{"formula": "tetragonal CN2Zr3", "sg": "I4/mmm, #139", "xc": "LAK", "density of states within about 0.4 eV of the Fermi level [states/eV per atom]": 0.239}
{"formula": "cubic In3Li", "sg": "Pm-3m, #221", "case": "Zn_{In} center, 1/24 substitution", "xc": "AM05", "remark": "doubtful", "density of states within about 0.4 eV of the Fermi level [states/eV per atom]": 0.342}
{"formula": "monoclinic HfSi4Ti2Zr", "sg": "Pm, #6", "xc": "DFT-PBE", "density of states within about 0.4 eV of the Fermi level [states/eV per atom]": 0.380}
{"formula": "ScTaMo4", "sg": "F-43m", "case": "neutral Ta vacancy, 24-atom cell", "xc": "DFT-PBE", "density of states within about 0.4 eV of the Fermi level [states/eV per atom]": 0.818}
{"formula": "HfTa2Mo2C5", "sg": "C2/m", "xc": "DFT-PBE", "density of states within about 0.4 eV of the Fermi level [states/eV per atom]": 0.330}
{"formula": "hexagonal AgMg14Sb", "sg": "P-6m2, #187", "case": "Sb_{Mg}^0 center (next to 2 Ag and 10 Mg), calculated in a cell of 32 atoms", "xc": "DFT-r2SCAN", "density of states within about 0.4 eV of the Fermi level [states/eV per atom]": 0.360}
{"formula": "trigonal Al2C2Cr3Zr", "sg": "P3m1, #156", "case": "Mn_{Cr} center (site 1 of 3), 1/12 substitution", "xc": "DFT-PBEsol", "remark": "doubtful", "density of states within about 0.4 eV of the Fermi level [states/eV per atom]": 0.685, "net spin moment of the cell [μB]": 5.436, "largest spin moment on one atom [μB]": 1.671}
{"formula": "pyrite-type PtSb2", "sg": "Pa-3", "xc": "r²SCAN+D3(BJ)-ATM", "density of states within about 0.4 eV of the Fermi level [states/eV per atom]": 0.136}
{"formula": "cubic BaMg2Tl", "sg": "Fm-3m, #225", "case": "Hg_{Tl} center, 1/8 substitution", "xc": "DFT-r2SCAN", "density of states within about 0.4 eV of the Fermi level [states/eV per atom]": 0.372}
{"formula": "WMo3C4", "sg": "P63/mmc", "xc": "DFT-PBEsol", "density of states within about 0.4 eV of the Fermi level [states/eV per atom]": 0.334}
{"formula": "cubic Ni3O4", "sg": "Fd-3m, #227", "xc": "DFT-PBE", "density of states within about 0.4 eV of the Fermi level [states/eV per atom]": 0.695}
{"formula": "tetragonal Cd2O4Pb", "sg": "I4/mmm, #139", "xc": "MS2", "density of states within about 0.4 eV of the Fermi level [states/eV per atom]": 0.067}
{"formula": "hexagonal ReS4Sn", "sg": "P-6m2, #187", "case": "V_{Sn}^0 center, calculated in a cell of 24 atoms", "xc": "PBE+rVV10L", "density of states within about 0.4 eV of the Fermi level [states/eV per atom]": 0.551}
{"formula": "trigonal CN2Ta6", "sg": "P-31m, #162", "case": "O_{N} center, 1/6 substitution", "xc": "DFT-PBE", "density of states within about 0.4 eV of the Fermi level [states/eV per atom]": 0.352}
{"formula": "rock-salt SiC", "sg": "Fm-3m", "case": "Al substituting for Si, 12.5% Al", "xc": "DFT (LDA)", "density of states within about 0.4 eV of the Fermi level [states/eV per atom]": 0.193}
{"formula": "tetragonal NOV2", "sg": "P4/mmm, #123", "xc": "DFT-r2SCAN", "density of states within about 0.4 eV of the Fermi level [states/eV per atom]": 0.963, "energy of mixing from VO and VN in the Fm-3m structure [meV/atom]": -15.33}
{"formula": "monoclinic C3Ge2Si5", "sg": "Cm, #8", "xc": "vdW-DF-C09", "density of states within about 0.4 eV of the Fermi level [states/eV per atom]": 0.152}
{"formula": "IrPtNi2Si4", "sg": "Pm", "xc": "DFT-PBE", "density of states within about 0.4 eV of the Fermi level [states/eV per atom]": 0.263}
{"formula": "rhombohedral C2Mo3P", "sg": "R32, #155", "xc": "DFT-r2SCAN", "density of states within about 0.4 eV of the Fermi level [states/eV per atom]": 0.274}
{"formula": "rhombohedral Co3Ge2Se2", "sg": "R-3m, #166", "xc": "DFT-r2SCAN", "density of states within about 0.4 eV of the Fermi level [states/eV per atom]": 0.567}
{"formula": "2H-NbS2", "sg": "P63/mmc", "case": "neutral B interstitial, 24-atom cell", "xc": "GFN1-xTB (tight binding)", "density of states within about 0.4 eV of the Fermi level [states/eV per atom]": 0.699}
{"formula": "rhombohedral AgAl", "sg": "R-3m, #166", "case": "Ag_{i}^0 center, calculated in a cell of 32 atoms", "xc": "DFT (LDA)", "density of states within about 0.4 eV of the Fermi level [states/eV per atom]": 0.312}
{"formula": "rhombohedral antimony", "case": "O_{i}^0 center, calculated in a cell of 32 atoms", "xc": "DFT-PBE", "density of states within about 0.4 eV of the Fermi level [states/eV per atom]": 0.231}
{"formula": "NiAs-type scandium monotelluride", "case": "Ti_{Sc} center, (0001)-oriented, in-plane biaxial strain of +1%, 1 of 18 sites doped", "xc": "DFT-r2SCAN", "density of states within about 0.4 eV of the Fermi level [states/eV per atom]": 0.670, "spin polarisation near the Fermi level [%]": 1.66, "net spin moment of the cell [μB]": 1.67, "largest spin moment on one atom [μB]": 1.464}